- wurtzite AlN in P63mc, Ge on Al's site next to interstitial N, charge -1, spin 1/2, about Cs symmetry, nucleus: N with 3 Al at 1.87 to 1.89 Å and 1 Ge at 1.96 Å, 1.96 Å from the atom with the most spin, mean of 2 alike: hybrid DFT (HSE06) (remark: this charge is never the stable one) net p spin on the atom (in its PAW sphere) 0.078 electrons
- HfO$_{2}$ in Pca2$_{1}$, no. 29, Mg$_\text{Hf}$-H$_\text{i}$ pair, charge 0, spin 1/2, about C1 symmetry, nucleus: O with 2 Hf at 2.00 to 2.09 Å and 1 Mg at 2.13 Å, 2.64 Å from the atom with the most spin: hybrid DFT (HSE06) (remark: this charge is never the stable one; the electron may be partly the host's own) net p spin on the atom (in its PAW sphere) 0.040 electrons